DFT results

According to EAM (force field), PtAg6 (I4/mmm) has a volume per atom of 16.5 Å3/atom.
According to HSE06, niobia (Nb₂O₅) (C2/m) (remark: doubtful: a label or description may not fit the structure that was computed) has a calculated E_gap of 4.13 eV. As measured, Nb2O5 (phase not stated) has a band gap of 3.49 eV.
At the r²SCAN level, Ba3SnTe4 (Pmm2) shows a mass density of 5.135 g/cm³, a ⟨dNN⟩ of 3.330 Å, a length of lattice vector a of 4.859 Å, a length of lattice vector b of 13.84 Å, a lattice constant c of 5.007 Å and an average distance from the Te site to the atoms in its nearest-neighbour shell of 3.444 Å.
According to HSE06, Al₂Ir₂FeMnTi₂ (P-4m2) (remark: doubtful: the run may have ended in a false, metastable or unconverged electronic or spin state) has a near-Fermi-level density of states (DOS, window half-width ≈ 0.2 eV) of 0.250 states/eV per atom, a spin polarisation near the Fermi level of -99.86 % and a largest on-site spin moment of 1.710 Bohr magnetons.
According to HISS, C26H12F2N2O4 (P21/c) (at 2 GPa) has a calculated minimum direct band gap of 2.515 eV.
At the PBEsol level, iridium dinitride (IrN₂) (P2₁/c) (+1% axial strain along [010] at fixed cross-section) shows an effective mass of electrons of 1.41 m₀.
According to r²SCAN, Be₅Cd₃Se₄Te₄ (R3m) has a heat of formation of -0.53 eV atom⁻¹.
According to HSE06, Ag7Ga3 (C2/m) has a calculated E_gap of 0.00 eV.
At the PBEsol level, ordered Mg₀.₅Hg₀.₅S (P3m1) shows a min. optical phonon freq. at Γ (imag. as negative) of 45.23 cm^-1.
According to PBEsol, americium(III) oxychloride (AmOCl) (P4/nmm) (uniaxial strain ∥ [110]: +2.25%) has a net spin moment of 2.00 μB per atom.
At the PBEsol level, PtRuSc₂ (Fm-3m) shows a B0 of 161 GPa.
According to optPBE-vdW, Tl₄Ga₃InSe₈ (P3m1) (+1% biaxial (0001) strain at constant perpendicular cell length) has an E_strained − E_unstrained of 1.164 meV per atom and an avg. in-plane stress (+ = tension) of 0.673 GPa.